Q: What does DFT (r2SCAN) give for Au4MnHf [P4/mmm]?
A: The net magnetic moment is 0.71 μB/atom.

Task: estimate the DFT (r2SCAN) result for OsCd2NaO6 [P21/c].
Answer: net magnetic moment 0.00 μB/atom

Q: What does DFT (r2SCAN) give for Zr3Co8Ga [R3m]?
A: The net magnetic moment is 0.78 μB/atom.

Q: What does r2SCAN+rVV10 give for CeRaS3 [Pnma]?
A: The net magnetic moment is 0.00 μB/atom.

Q: What does r2SCAN+rVV10 give for MnFe2Te3 [P21/m]?
A: The net magnetic moment is 0.00 μB/atom.

Task: estimate the DFT (r2SCAN) result for Ag2ScTi2S6 [P-31m].
Answer: net magnetic moment 0.00 μB/atom

Task: estimate the DFT (r2SCAN) result for GaAgV [P21/m].
Answer: net magnetic moment 0.00 μB/atom

Q: What does DFT (r2SCAN) give for PdVZr2 [P4/mmm]?
A: The net magnetic moment is 0.00 μB/atom.

Task: estimate the DFT (r2SCAN) result for Ni2CoFe3 [Cmmm].
Answer: net magnetic moment 2.01 μB/atom

Q: What does DFT (r2SCAN) give for TiZrSb [I4/mmm]?
A: The net magnetic moment is 0.00 μB/atom.

Task: estimate the DFT (r2SCAN) result for Rb2NpRu3O12 [P2].
Answer: net magnetic moment 0.05 μB/atom

Q: What does r2SCAN+U+rVV10 give for Cr3TeI6Br [P3m1]?
A: The net magnetic moment is 0.82 μB/atom.

Q: What does DFT (r2SCAN) give for ScCo3 [P63/mmc]?
A: The net magnetic moment is 1.05 μB/atom.

Task: estimate the DFT (r2SCAN) result for GaGd2SbO7 [Imma].
Answer: net magnetic moment 0.00 μB/atom

Task: estimate the r2SCAN+rVV10 result for C10H18N2NiO8 [P21/c].
Answer: net magnetic moment 0.05 μB/atom

Task: estimate the DFT (r2SCAN) result for MnCoTe [F-43m].
Answer: net magnetic moment 1.33 μB/atom